Computed values

Q: What does PBEsol+DMFT give for C2 Ge1 S1 Ti4 (space group Amm2)?
A: The largest long-lived d-shell local moment in the paramagnetic state is 0.067 μ_B, the largest instantaneous d-shell magnetic moment is 1.561 μ_B and the quasi-particle mass in units of the bare band mass is 1.108.

Q: What does DFT-PBEsol give for Co8 Ir5 Rh1 (space group C2)?
A: The ΔH_f is 0.06 eV per atom.

Task: estimate the DFT (r2SCAN) result for Lu substituting for W in hexagonal WC (space group P-6m2) (1 in 18).
Answer: energy of substitution 2.87 eV

Q: What does hybrid DFT (HSE06) give for a neutral Ti vacancy in TiNb2As (space group P1) (32-atom cell)?
A: The near-Fermi-level density of states (DOS, window half-width ≈ 0.4 eV) is 0.578 states/eV per atom.

Q: What does DFT-PBEsol give for Y2P2TeSe (space group P-1)?
A: The near-Fermi-level density of states (DOS, window half-width ≈ 0.4 eV) is 0.231 states/eV per atom and the alloy formation enthalpy from the P21/m parent compounds YPSe and YPTe is 32.19 meV per atom.

Q: What does PBEsol+DMFT give for the (112̄0) face of Co1 Rh3 Ru3 (space group R3m) (4.0 Å thick layer)?
A: The largest long-lived d-shell local moment in the paramagnetic state is 1.413 μ_B, the largest instantaneous d-shell magnetic moment is 1.855 μ_B and the quasi-particle mass in units of the bare band mass is 2.236.

Task: estimate the hybrid DFT (HSE06) result for the (110) face of ordered NaBr₀.₂I₀.₈ (space group I4/mmm) (12.7 Å thick layer).
Answer: E_vac − E_VBM 6.70 eV

Q: What does N12 give for Au3 Co3 Cu2 Sc8 (space group I4/mmm) (remark: doubtful: it includes the strain energy of another functional's geometry)?
A: The ΔH_f is -0.39 eV per atom.

Q: What does DFT (LDA) give for the (112̄0) face of Ag1 Au1 (space group P6̄m2) (8.6 Å thick layer)?
A: The workfunction is 4.99 eV.

Task: estimate the PET-OMAD-S (machine-learned potential) result for As2 Pt1 Y2 (space group P6₃mc) (remark: without LO-TO splitting).
Answer: highest optical phonon frequency at Γ 242 cm⁻¹

Task: estimate the DFT-PBEsol result for phosphorus replacing oxygen (P_O) in fluorite AmO₂ (1 of 16 replaced) (remark: doubtful).
Answer: near-Fermi-level density of states (DOS, window half-width ≈ 0.4 eV) 0.905 states/eV per atom and spin polarization near the Fermi level 98.07 %

Task: estimate the hybrid DFT (HSE06) result for Y2Pt6Si (space group C2/m) (remark: doubtful: it includes the strain energy of another functional's geometry).
Answer: ΔH_f -1.24 eV per atom

Task: estimate the OFR2 result for gold replacing iridium (Au_Ir) in Ir1 Si1 Ti1 (space group Pnma) (1 of 8 replaced) (remark: doubtful: it includes the strain energy of another functional's geometry).
Answer: energy of substitution 1.57 eV

Task: estimate the DFT-PBEsol result for mercury replacing gold (Hg_Au) (7-fold site) in Au2 Bi2 Sn1 (space group P1̄) (1 of 12 replaced).
Answer: near-Fermi-level density of states (DOS, window half-width ≈ 0.4 eV) 0.460 states/eV per atom

Q: What does PET-OMAD-S (machine-learned potential) give for the (112̄0) face of ordered In₀.₂₅Al₀.₇₅P₀.₂₅As₀.₇₅ (space group R3m) (8.1 Å thick layer)?
A: The surface formation energy is 0.75 J/m^2.

Q: What does DFT (r2SCAN) give for the (100) face of Ba1 Ca8 Sr4 (space group C2/m) (18.9 Å thick layer)?
A: The workfunction is 2.69 eV.